First-principles data

We ran r2SCAN+rVV10 on (cyclopentadienyl)tris(dimethylamido)zirconium adsorbed on a full inhibitor layer of aniline (bound by aniline → C6H6N* + ½ H2; 4.5 per nm²), less one molecule per cell, on pristine (100) surface of TiN (1.78 nm² cell) and found that its shortest H···H distance between the molecule and an inhibitor is 2.18 Å, its Δz of the precursor's Zr from the undisturbed layer's top heavy atom, positive above it is 2.8 Å and its Bader net charge of the adsorbate is -0.01 e.

We ran r2SCAN+rVV10 on the reaction Co(CO)2* + H2 → Co(CO)(H2)* + CO (with the co-reactant's H-H bond parted) on methylated amorphous SiO2 (a model of SiOCH), with 2.8 Si-CH3 and 1.4 OH per nm², carrying the product of O-H* + CoCp(CO)2 → O-Co(CO)2* + CpH (1.45 nm² cell) (remark: one patch of a glass that a learned potential made; the saddle covers only an earlier part of the step; the slab may have a lower form) and found that its Co–H separation at the saddle point for the bond that forms is 1.42 Å, its dTS(Co–C) of the bond cleaved in the reaction is 1.83 Å, its minimum possible magnitude of the transition state's imaginary frequency is 609 cm^-1 and its zero-point correction to the TS energy referenced to the separated reactants is 0.10 eV.

When the reaction Ru(dmbd)(CO)3 → Ru(dmbd)(CO)2* + CO* (Ru(dmbd)(CO)3 = tricarbonyl(2,3-dimethylbutadiene)ruthenium) on Ru(0001)-(1×1)-H with H in fcc sites (1.01 nm² cell) is calculated with r2SCAN+rVV10 (remark: not checked against measurements), the energy change of reaction from isolated reactants to adsorbed products is -0.42 eV.

We ran rev-vdW-DF2//r2SCAN+rVV10 on the reaction HfCp2Me2 → HfC11H13* + CH3* (HfCp2Me2 = bis(cyclopentadienyl)dimethylhafnium) at a full inhibitor layer of 3-hexyne (bound by hexyne → C6H9* + ½ H2; 2.7 per nm²) on bare (111) face of copper (1.48 nm² cell) (remark: not checked against measurements; a surface atom is drawn up, over an unknown barrier) and found that its energy change of reaction from isolated reactants to adsorbed products is 2.56 eV.

When the reaction [C6H6N]* + MoO2Cl2 → Cl* + [C6H6N]MoO2Cl* at a full inhibitor layer of aniline (bound by aniline → C6H6N* + ½ H2; 2.7 per nm²) on bare (110) face of tungsten (1.48 nm² cell, gas at 10 Pa) is calculated with transition-state theory on optB88-vdW//r2SCAN+rVV10 (remark: not checked against measurements; no saddle was found; the product can fall back, so it assumes a further step that takes 1 s; the products lie above the transition state; with estimated vibrations), the log10 of the net turnover frequency in s⁻¹ at 250 °C, neglecting competing reactions is -16.2, the log10 of the net turnover frequency in s⁻¹ at 400 °C, neglecting competing reactions is -12.6 and the log10 of the net turnover frequency in s⁻¹ at 550 °C, neglecting competing reactions is -10.5.

We ran transition-state theory on r2SCAN+rVV10 on the reaction OH* + BuSH → SBu* + H2O (BuSH = butanethiol) on hydroxylated monoclinic HfO₂(1̄11) surface with 2.3 terminal and 2.3 bridging OH groups per nm² (1.31 nm² cell, gas at 10 Pa) (remark: this method missed its lab check on sticking probabilities; a lower path may exist; with estimated vibrations) and found that its log10 of the net turnover frequency in s⁻¹ at 150 °C, neglecting competing reactions is 1.7, its log10 of the net turnover frequency in s⁻¹ at 250 °C, neglecting competing reactions is 2.1, its log10 of the net turnover frequency in s⁻¹ at 350 °C, neglecting competing reactions is 2.1 and its log10 of the net turnover frequency in s⁻¹ at 450 °C, neglecting competing reactions is 2.1.